Calculated properties

At the r²SCAN+rVV10 level, Ra2MgO3 (Immm) shows a density of 7.70 g/cm³, an energy above competing phases of 200 meV/atom and a cohesive energy of 4.81 eV/atom.
At the Boltzmann equation in the hybrid HSE06 level, rhombohedral La$_{6}$O$_{12}$W (R-3) shows a share of the lattice thermal conductivity that is tunnelling between modes at 300 K by the Boltzmann equation in HSE06 of 14.68 %, a ratio of the best direction's lattice thermal conductivity to the worst's at 300 K by the Boltzmann equation in HSE06 of 1.19, a lattice thermal conductivity in HSE06 at 300 K in the worst direction of 2.82 W/(m K), a mean width of the phonons, as a share of their frequency, at 300 K by the Boltzmann equation in HSE06 of 3.08 % and a mean lattice thermal conductivity at 300 K by the Boltzmann equation in HSE06 of 3.00 W/(m K).